Relaxed structures from a DFT study of Nb on Ge's site in GeSi3 (P-4m2)

They can include metastable forms and reference structures, such as a clean host or a free molecule. Learned potentials proposed many of the starting structures, and made any amorphous part.

A periodic cell (Ge11NbSi36, charge +1), relaxed in r2SCAN with forces of up to 0.16 eV/Å left:
48
Lattice="-3.8855 -7.7711 -5.4926 3.8855 -7.7711 5.4926 -7.7711 3.8855 5.4926" pbc="T T T"
Nb -3.972 -7.772 -5.343
Si -1.913 -9.75 -2.7
Si -5.859 -5.827 -2.706
Si -1.908 -5.823 -2.695
Si -1.947 -11.695 -1.385
Si -5.832 -7.79 -1.396
Si -1.947 -7.789 -1.391
Si -5.872 -3.885 -1.381
Si -1.973 -3.875 -1.379
Ge -3.892 -7.783 0.003
Ge -7.826 -3.904 0.039
Ge -3.913 -3.905 0.023
Si -3.884 -9.733 1.387
Si -0.022 -9.729 1.381
Si -7.781 -5.863 1.407
Si -3.888 -5.85 1.404
Si -0.017 -5.844 1.382
Si -3.889 -1.964 1.405
Si -7.781 -1.943 1.402
Si 0.015 -13.441 1.523
Si 0.008 -2.11 1.513
Si -5.835 -9.711 2.711
Si -1.951 -9.739 2.739
Si -5.829 -5.846 2.738
Si -1.944 -5.839 2.745
Si -5.835 -1.968 2.737
Si -1.981 -1.982 2.789
Si -5.868 -11.68 4.031
Si 1.919 -7.783 3.957
Si -5.81 -7.792 4.061
Si -1.922 -7.794 4.062
Si -5.83 -3.909 4.082
Si -1.961 -3.924 4.117
Si -5.832 -0.024 4.063
Ge -7.756 -7.776 5.449
Ge -3.868 -7.799 5.468
Ge 0.023 -7.796 5.497
Ge -7.77 -3.898 5.486
Ge -3.906 -3.918 5.507
Ge -0.003 -3.907 5.499
Ge -7.777 -0.022 5.451
Ge -3.901 -0.013 5.479
Si -3.896 -5.874 6.874
Si 0.007 -5.844 6.886
Si -3.891 -1.954 6.866
Si -5.848 -5.89 8.191
Si -1.949 -5.878 8.206
Si -5.841 -1.912 8.188

A periodic cell (Ge23NbSi72, atomic moments summing to 0.6 μB), relaxed in r2SCAN:
96
Lattice="7.7711 0 -10.9852 3.8855 11.6566 -5.4926 7.7711 3.8855 10.9852" pbc="T T T"
Nb 11.656 11.651 -16.449
Si 9.696 9.694 -13.687
Si 9.705 7.754 -12.361
Si 9.712 11.662 -12.371
Si 13.594 11.652 -12.38
Ge 11.652 7.765 -10.968
Ge 7.77 11.655 -10.981
Ge 11.657 11.657 -10.978
Si 7.77 5.829 -9.569
Si 11.656 5.826 -9.567
Si 7.778 9.703 -9.602
Si 11.653 9.72 -9.574
Si 15.532 13.584 -9.597
Si 7.776 2.026 -9.486
Si 5.814 1.966 -8.192
Si 9.731 1.965 -8.191
Si 5.827 5.826 -8.233
Si 9.713 5.822 -8.227
Si 9.703 9.712 -8.242
Si 13.597 9.712 -8.238
Si 13.604 13.593 -8.233
Si 5.874 11.653 -6.993
Si 5.819 3.905 -6.865
Si 9.725 3.901 -6.851
Si 5.834 7.773 -6.893
Si 9.704 7.777 -6.895
Si 13.598 7.773 -6.896
Si 9.694 11.652 -6.885
Si 13.596 11.654 -6.888
Ge 3.882 3.902 -5.479
Ge 7.768 3.888 -5.473
Ge 11.667 3.893 -5.47
Ge 7.769 7.767 -5.488
Ge 11.649 7.779 -5.508
Ge 7.746 11.653 -5.468
Ge 11.646 11.655 -5.489
Ge 15.542 11.655 -5.488
Si 7.769 1.943 -4.073
Si 3.895 1.956 -4.1
Si 3.888 5.83 -4.073
Si 7.775 5.834 -4.071
Si 11.652 5.854 -4.098
Si 7.758 9.704 -4.076
Si 11.651 9.714 -4.09
Si 15.546 9.714 -4.088
Si 11.656 13.602 -4.086
Si 15.552 13.597 -4.078
Si 3.885 9.619 -3.991
Si 13.593 5.853 -2.779
Si 13.6 9.703 -2.753
Si 5.823 1.938 -2.736
Si 1.945 5.829 -2.742
Si 5.832 5.829 -2.731
Si 9.724 5.828 -2.738
Si 5.842 9.681 -2.7
Si 9.71 9.704 -2.746
Si 9.714 13.595 -2.745
Si 13.601 13.593 -2.749
Si 13.55 3.883 -1.502
Si 1.951 3.885 -1.401
Si 5.828 3.885 -1.392
Si 9.73 3.885 -1.394
Si 5.842 7.755 -1.356
Si 9.714 7.77 -1.39
Si 13.601 7.769 -1.4
Si 13.601 11.648 -1.408
Si 9.71 11.651 -1.405
Ge 3.885 3.883 0.007
Ge 7.782 3.886 0.004
Ge 11.679 3.884 0.018
Ge 7.785 7.759 0.027
Ge 11.662 7.769 0.002
Ge 15.547 7.785 -0.011
Ge 7.765 11.644 -0.011
Ge 11.657 11.649 -0.013
Ge 15.539 11.643 -0.001
Si 3.876 1.951 1.419
Si 7.783 5.823 1.423
Si 11.671 5.836 1.415
Si 7.772 9.718 1.411
Si 11.659 9.718 1.404
Si 11.658 13.59 1.39
Si 9.717 9.71 2.744
Si 9.701 13.566 2.708
Si 13.615 13.573 2.71
Si 5.833 5.821 2.752
Si 9.727 5.82 2.755
Si 5.827 3.883 4.1
Si 9.72 3.881 4.094
Si 9.721 7.774 4.093
Si 9.707 11.654 4.09
Ge 7.776 3.882 5.49
Ge 7.773 7.774 5.481
Ge 11.654 11.639 5.481
Si 7.773 5.84 6.88
Si 9.725 5.852 8.204
